First-principles data

| Crystal | Symmetry | measured | Method | Remark | Result |
|---|---|---|---|---|---|
| titanium vanadium oxide (Ti2VO5) | Cmcm, No. 63 | - | r2SCAN+U | - | highest magnetic moment on any atom 1.80 Bohr magnetons; Js 0.38 T; magnitude of the spin polarization at the Fermi level 100 %; energy gain of the FM state over the most stable alternative spin configuration 26 meV per magnetic atom |
| Mn2Sb2O7 | C2/m, No. 12 | - | r2SCAN+U | - | highest magnetic moment on any atom 4.18 Bohr magnetons; Js 0.00 T; energy gain of the FM state over the most stable alternative spin configuration -5 meV per magnetic atom |
| Zr3Ti2Ga3 intermetallic | P6_3/mcm, No. 193 | - | r2SCAN | the magnetic order is undecided | highest magnetic moment on any atom 0.59 Bohr magnetons; Js 0.14 T; magnitude of the spin polarization at the Fermi level 46 %; energy gain of the FM state over the most stable alternative spin configuration 1 meV per magnetic atom |
| yttrium cobalt phosphide (Y2Co3P4) | P-4m2, No. 115 | - | r2SCAN | the magnetic order is undecided | highest magnetic moment on any atom 0.77 Bohr magnetons; Js 0.06 T; magnitude of the spin polarization at the Fermi level 6 % |
| barium ruthenium oxide (Ba2Ru2O7) | Fd-3m, No. 227 | - | r2SCAN | - | highest magnetic moment on any atom 1.42 Bohr magnetons; Js 0.02 T; magnitude of the spin polarization at the Fermi level 35 %; energy gain of the FM state over the most stable alternative spin configuration -56 meV per magnetic atom |
| epsilon carbide (Fe3C) | - | Fe3C (cementite, Pnma): saturation magnetisation 1.24 T | r2SCAN | - | highest magnetic moment on any atom 2.31 Bohr magnetons; Js 2.00 T; magnitude of the spin polarization at the Fermi level 45 %; energy gain of the FM state over the most stable alternative spin configuration 27 meV per magnetic atom |
| calcium vanadium oxide (Ca5V3O12) | P2_12_12_1, No. 19 | - | r2SCAN+U | the magnetic order is undecided | highest magnetic moment on any atom 0.70 Bohr magnetons; Js 0.00 T; energy gain of the FM state over the most stable alternative spin configuration 0.0 meV per magnetic atom |
| double perovskite MnNiTb2O6 | - | - | r2SCAN+U | 4f moments left out | highest magnetic moment on any atom 2.71 Bohr magnetons; Js 0.53 T; energy gain of the FM state over the most stable alternative spin configuration 15 meV per magnetic atom |